According to MACE-MPA-0 (machine-learned potential), monoclinic GaSbTa2O8 (P2) (remark: doubtful: the cell and its end members may not have kept one structure) has an energy of mixing from SbTaO4 and GaTaO4 in the Pnc2 structure of 21.85 meV/atom.